| Compound | Space group | Theory | Density [g/cm³] | N(EF) [per eV per atom] |
|---|---|---|---|---|
| Fe₂Ga₂O₁₁Sr₄ | No. 69 | r2SCAN+U | 5.59 | 0.078 |